Computed values

[HSE06-D3(BJ)//r2SCAN+rVV10] α-cristobalite SiO2(101) with 4.9 single silanols per nm², reaction O-SiI3* + NH3 → O-SiI2(NH2)* + HI (co-reactant's ligand exchange; following O-H* + SiI4 → O-SiI3* + HI; the grafted Si is bonded to one O of the surface), 1.63 nm² cell (remark: r2SCAN+rVV10 missed its lab check on barriers): activation barrier (from the adsorbed state) = 0.67 eV, transition-state energy (relative to the separated reactants) = -0.07 eV, reverse barrier (from an intermediate) = 0.70 eV, overall barrier (largest rise from any state to a later one, desorption included) = 0.81 eV
[HSE] cubic boron monophosphide, cerium atom occupying a boron lattice site (Ce_{B}) (remark: not checked against measurements): zero phonon line (hole capture at charge 0) = 1.03 eV, relaxation energy (hole capture at charge 0) = 0.11 eV, mean phonon energy (hole capture at charge 0) = 54 meV, lower bound on the Huang Rhys factor (hole capture at charge 0) = 2.1, classical barrier to nonradiative capture (hole capture at charge 0) = 1.88 eV, emission peak if radiative (hole capture at charge 0) = 0.92 eV
[PBEsol on HSE06 geometries] bixbyite In2O3 [Ia-3], Zr on In's site next to interstitial O, charge 0, spin 1/2, on the In site with 6 O at a mean 2.19 Å, about C1 symmetry, nucleus: Zr with 7 O at 2.01 to 2.23 Å, part of the defect, 2.01 Å from the atom with the most spin (remark: this charge is never the stable one; the isotropic part is numerically unsure by about 3 MHz; the isotropic part lacks core polarization): isotropic ⁹¹Zr hyperfine coupling a = 9.12 MHz
[r²SCAN] bulk ZnO (P63mc) in which phosphorus occupies 6.25% of the zinc positions (impurity density 2.6×10²¹ cm⁻³), neutral dopant array, unrelaxed cell (undoped r2SCAN lattice), site symmetry m, SOC off (remark: not checked against measurements): calculated band gap of the undoped host = 1.232 eV
[HSE06 on r2SCAN geometries] a-InZnO (In:Zn = 1:5), Zn atom (bonded to 4 O at 1.94 to 2.21 Å), defect-free quenched configuration #4 (remark: such values missed their lab check; a learned potential made the glass; the sign means little, as η is near 1): quadrupole coupling C_Q of ⁶⁷Zn = 14.2 MHz
[RPBE] single adatom of Cr at a step of type A (square microfacet) on Co(0001) (remark: the same calculation in r2SCAN+rVV10 missed its lab check on metal adatoms; functionals disagree on its spin): adsorption energy at the step's foot, from the free atom (negative if bound) = -3.062 eV
[RPBE] a Ge dangling bond (backed by two Ge and one O) near the interface of GeO2 on Ge(001), 0.9 Å into the Ge from interface 1, total charge 0, reaction: Ge• + HF → Ge-F + H (remark: one path at one site in one model; a route with other bond changes is lower; an end point may not be fully relaxed; more than one step, with one saddle converged; the path dips below its start; not checked against measurements): forward barrier = 1.62 eV
[r2SCAN+rVV10] Si₀.₅Ge₀.₅(100)-2×1 with one F saturating the dangling bond of each dimer atom, etch step (*Si)GeF3 + *Ge-F → *Si + *Ge + GeF4(g) (GeF4 leaving, with a neighbour's F; once the site has reacted with 2 F2), at the Ge that starts bonded to F at 1.70, F at 1.76, F at 1.76, F at 2.27 and Si at 2.37 Å, whose 2.37 Å bond breaks, 1.22 nm² cell (remark: this method missed its lab check on barriers; a higher saddle may lie on the way; one random arrangement of the alloy; the saddle covers only a later part of the step): activation barrier = 1.70 eV, overall barrier (largest rise from any state to a later one, desorption included) = 1.77 eV